- Σ7 (321)[-111] symmetric tilt grain boundary in bcc Fe: r²SCAN (remark: r2SCAN probably overstates its magnetism) minimum Fe-Fe distance 2.33 Å